Br substituting for one N atom 0.8 Å below the N-terminated (10-11) surface of TaN in the ε phase, Br displaced from the lattice site after relaxation | r2SCAN+rVV10 on rescaled rev-vdW-DF2 geometries (remark: the same calculation in rev-vdW-DF2 missed its lab check on pure metals; metastable, as the impurity lies lower away from the site) | ΔE_sub, N replaced by Br, references gaseous HBr − ½ H2 (for Br) and gaseous NH3 − 3/2 H2 (for N) -0.32 eV | seg. energy (ref. like site at depth 4.8 Å, negative favors this site) -8.20 eV
homogeneous gas reaction AlH(CH3)2 + O → AlH(CH2)(CH3) + OH (abstraction by O) | PW6B95-D3(BJ)//ωB97X-D3(BJ) | enthalpy of reaction at 298 K -17.2 kJ mol⁻¹
GaN in P63mc, Be on Ga's site at the threading mixed (a+c) dislocation, Burgers vector 1/3⟨11-23⟩, line along [0001], glide plane (1-100), lowest core structure found, one defect per 10.4 Å of line | r2SCAN meta-GGA (remark: this method missed its lab check in Si; may not be converged with the cell's size) | segregation energy to the dislocation for charge state -1, sign chosen so that positive means attraction 1.58 eV
reaction Ru(EtCp)(dmpd)* → Ru(CH3C(CH)CHC(CH2)CH3)(EtCp)* + H* on Ru(10-15) precovered with 5.9 NH per nm², 1.69 nm² cell, dmpd: 2,4-dimethylpentadienyl | harmonic transition-state theory on RPBE//rev-vdW-DF2 (remark: the layer rearranges into a higher form than its reference, and a lower one may exist; the search may have missed a lower arrangement of the layer; may be too fast, as any rise to the separated fragments isn't counted; the reactant is unbound in this method, so this means little) | log10 of the forward rate coefficient in s⁻¹ at 200 °C 12.0 | log10 of the forward rate coefficient in s⁻¹ at 300 °C 12.2 | log10 of the forward rate coefficient in s⁻¹ at 400 °C 12.4
L10 TiAl(101) / 7.2 Cl atoms per nm² / L10 TiAl(101) junction, layers listed bottom to top, parallel close-packed rows, the two electrodes aligned | r2SCAN meta-GGA (remark: an idealized interface; a lower structure may exist) | min. Cl-Al interatomic distance, d_min 2.45 Å | min. Cl-Ti interatomic distance, d_min 2.39 Å
single gold adatom on copper (100) subjected to 3% in-plane biaxial compression | transition-state theory on r2SCAN+rVV10 (remark: not checked against measurements; the prefactor is assumed, and may be tenfold off) | exchange frequency per pathway with a surface atom at 25 °C 5.1e-07 s⁻¹ | exchange frequency per pathway with a surface atom at 100 °C 0.0028 s⁻¹ | exchange frequency per pathway with a surface atom at 250 °C 50 s⁻¹ | exchange frequency per pathway with a surface atom at 400 °C 11000 s⁻¹
amorphous multicomponent oxide with In, Ga and Zn cations in a mole ratio of 1:4:1, In atom (bonded to 6 O; 2.99 Å from the defect) at interstitial H (charge -1; as H on metal; nearest metals In at 1.9 Å, In at 2.1 Å, Ga at 2.8 Å, In at 3.0 Å and Ga at 3.0 Å) | HSE06 on r2SCAN geometries (remark: such values missed their lab check, which had only other elements; a learned potential made the glass; usually not the lowest form at this charge) | C_Q (e²qQ/h) of ¹¹⁵In -189 MHz
one Ag atom adsorbed on Si(111) with each topmost Si atom capped by a single Cl | r2SCAN+rVV10 in VASP (remark: this method missed its lab check on barriers; may depend on the cell and k-mesh) | hopping diffusion barrier E_hop along the lowest-barrier direction 0.142 eV
amorphous multicomponent oxide with In, Ga and Zn cations in a mole ratio of 1:3:2, O atom (neighbours Ga at 1.83 Å (which has 4 O), Ga at 1.86 Å (4 O), Zn at 1.99 Å (4 O)), melt-quench model no. 8, without defects, 1 eV smearing, energy calibration from the experimental ZnO peak position | LAK with a full core hole on r2SCAN geometries (remark: such values missed their lab check; a learned potential made the glass) | E_onset (O K-edge, σ = 0.25 Mb) 532.51 eV | absorption-weighted mean photon energy ⟨E⟩ at the O K edge from 528 to 548 eV 538.83 eV | energy position of peak 1 of 3 in the O K-edge X-ray absorption near-edge structure 534.6 eV | hν at the 2nd of 3 O K-edge absorption maxima 537.3 eV | position of the 3rd of 3 oxygen K-edge X-ray absorption peaks 544.6 eV
gallium zinc oxide (amorphous, 1 Ga per 5 Zn), O atom (bonded to 4 Zn; 2.97 Å from the defect) at interstitial H (charge -1; as a hydroxyl; nearest metals Zn at 2.4 Å, Ga at 2.4 Å, Zn at 2.5 Å, Zn at 2.7 Å and Zn at 2.7 Å) | LAK on r2SCAN geometries (remark: such values missed their lab check; a learned potential made the glass; metals trap two of the electrons, and in HSE06 such forms are almost never as stable as charge +1; includes a lasting rearrangement of the glass) | ¹⁷O quadrupolar coupling constant C_Q 2.98 MHz
Ga2O3 (amorphous), Ga atom (neighbours O at 1.86, 1.89, 1.93, 2.00 and 2.01 Å; nearest metal Ga at 2.76 Å; 3.6 Å from the defect) at an O vacancy (charge +2; the missing O was bonded to 3 Ga; nearest metals Ga at 1.6 Å, Ga at 2.0 Å, Ga at 2.1 Å, Ga at 3.6 Å and Ga at 3.6 Å) | HSE06 on r2SCAN geometries (remark: such values missed their lab check; a learned potential made the glass; includes a lasting rearrangement of the glass) | C_Q(⁷¹Ga) 10.5 MHz | η (EFG) 0.45
unmodified NiAl (110) surface, ordered monolayer of the carboxylic acid C5H10O2 (R-COOH → RCOO* + ½ H2, R = butyl), 3.46 molecules/nm², 2 per cell | rev-vdW-DF2 (remark: this kind of calculation missed its lab check; such tilts were far too large) | mean tilt angle θ of the tails relative to the surface normal 76 °
hydroxylated monoclinic-phase ZrO2 (-111), bridging OH density 4.5 per nm², ordered monolayer of the silanetriol C18H40O3Si (O-H* + R-Si(OH)3 → O-Si(OH)2R* + H2O, R = octadecyl), 4.51 molecules/nm², 2 per cell | BEEF-vdW on rev-vdW-DF2 geometries (remark: not checked against measurements; the silanes aren't cross-linked; includes a rearrangement of the surface) | reaction energy per molecule relative to the uncoated surface and gas-phase molecules (negative = favorable) -1.42 eV
fluorinated monoclinic HfO2(-111), with 18.3 F per nm², reaction Hf(C2H5)3* + F* + C2H6(g) → Hf(C2H5)4* + HF(g) at a top Hf atom (originally bonded to 6 F; already out on the surface, 6.3 Å from its lattice site), in a rebuilt form of the surface, 1.31 nm² cell | HSE06-D3(BJ)//r2SCAN+rVV10 (remark: not checked against measurements; includes a rearrangement of the surface; the surface has many rebuilt forms, and lower ones may exist; the surface is metastable, as it has a lower form) | reaction energy ΔE for taking up the ligand 3.00 eV
cubic SrTiO3:Sb (Pm-3m) with Sb_Ti on 3.7% of Ti sites, 6.2×10²⁰ cm⁻³, without spin-orbit coupling, periodic arrangement of neutral dopant atoms, undoped bulk r2SCAN cell dimensions | LAK on r2SCAN geometries (remark: not checked against measurements; forms that distort the whole host were lower) | electron–dopant coupling strength (RMS matrix element × cell volume, Δk = 0.54 Å⁻¹, 0.04 eV from the CB edge) 36 eV Å³
C_O + H near the interface of amorphous Al2O3 on amorphous InGa3Zn2O8, distance from interface 1 into the amorphous InGa3Zn2O8: 5.9 Å | HISS (remark: one site in one model; includes a wider rearrangement of the stack; an unsure charge correction; the passivant doesn't stay bonded at the defect; its depth differs with its charge; not checked against measurements) | passivation energy with respect to molecular H2 for E_F at midgap of amorphous InGa3Zn2O8 (exothermic < 0) -1.62 eV
monoclinic HfO2 in P21/c, Sc on Hf's site next to interstitial Cu, charge +2, atom: O with 1 Cu at 1.82 Å, 2 Hf at 2.16 to 2.22 Å and 1 Sc at 2.23 Å, 1.8 Å from the defect | r2SCAN ΔSCF (remark: such values missed their lab check) | initial-state O 1s binding-energy shift with respect to the corresponding site in the pristine crystal 1.62 eV
rutile TiO2 in P4_2/mnm, Ti-site Tc (Tc_Ti), charge +1, spin 1, about C2 symmetry, nucleus: Ti with 6 O at 1.93 to 1.99 Å, 3.58 Å from the atom with the most spin, mean of 2 alike | HSE06 hybrid DFT | atomic spin population (Voronoi partitioning) 0.012 electrons | local s-channel spin population (PAW-sphere projection) 0.001 electrons | spin-up minus spin-down p occupation in the atom's PAW sphere 0.001 electrons | integrated d spin density inside the atomic PAW sphere 0.011 electrons
Ge(100)-(2×1), with one H on each dimer atom, band of the N-C stretch of CH2 bonded to C and N (mixed with the rock of CH3 bonded to N; the higher in wavenumber of 2 such; one mode per cell) at the reacting site after the step Ge-H* + Hf(NEtMe)4 → Ge-Hf(NEtMe)3* + HNEtMe, 1.3 nm² cell | GGA-PBEsol (remark: not checked against measurements; the product may have lower forms) | IR intensity per cell from the dynamic dipole normal to the surface 17 km/mol
NbP in I4_1md, self-supporting film (orientation (112), thickness 0.66 nm), [11-1] transport at 300 K, asymmetrically terminated film of 6 atomic planes, Nb-terminated top side decorated with ordered Cl adatoms at an areal density of 3.4 nm⁻² | PBEsol on rescaled r2SCAN geometries (remark: not checked against measurements; functionals differ widely on its moments) | width-normalized ballistic conductance at ΔE_F = -0.2 eV 1.82 G₀/nm | width-normalized ballistic conductance at ΔE_F = -0.1 eV 1.93 G₀/nm | width-normalized ballistic conductance at ΔE_F = +0.1 eV 2.73 G₀/nm | width-normalized ballistic conductance at ΔE_F = +0.2 eV 1.91 G₀/nm
step SiH3N(CH3)2* → N(CH3)2* + SiH3* on the (100) surface of CoSi, Co/Si-terminated, precovered with 0.6 iPr-dad per nm², 1.56 nm² cell, iPr-dad: 1,4-diisopropyl-1,4-diazabutadiene | harmonic transition-state theory on rev-vdW-DF2 (remark: this method missed its lab check on clean surfaces' barriers; it may split as it lands; only an estimate, as no saddle converged; may be too fast, as any rise to the separated fragments isn't counted) | log10 of the forward rate coefficient in s⁻¹ at 200 °C 1.8 | log10 of the forward rate coefficient in s⁻¹ at 300 °C 3.9 | log10 of the forward rate coefficient in s⁻¹ at 400 °C 5.3
5L MoSe2 (AbA BcB AbA BcB CaC), stacking listed bottom to top, anions in uppercase | DFT-LDA (remark: not checked against measurements; the LDA lacks long-range dispersion) | interlayer adhesion energy per interface 12.86 meV Å⁻²
clean GaAs(110) slab, N atom (bonded to 2 C and Zr, and to Ga of the surface; one of 2 alike) of intact adsorbed Zr(NMe2)4, adsorption density 0.74 nm⁻² | r2SCAN on r2SCAN+rVV10 geometries | ground-state Bader charge of N -1.29 e | Bader charge of N with the core hole (hole charge included) -1.22 e | ΔN_Bader of the adsorbate (core-hole state minus ground state, overestimates charge transfer) 0.28 | full span of initial-state N 1s XPS shifts within the set of like atoms (highest − lowest) 0.09 eV
CH3CHCH2 adsorbed on Al-terminated D023-ZrAl3(110) | r2SCAN+rVV10//rev-vdW-DF2 (remark: the same calculation in rev-vdW-DF2 missed its lab check on binding energies) | adsorption Gibbs free energy ΔG_ads(T, p) at T = 200 °C and p = 10 Pa, harmonic approximation 0.32 eV | adsorption Gibbs free energy ΔG_ads(T, p) at T = 300 °C and p = 10 Pa, harmonic approximation 0.59 eV | adsorption Gibbs free energy ΔG_ads(T, p) at T = 400 °C and p = 10 Pa, harmonic approximation 0.85 eV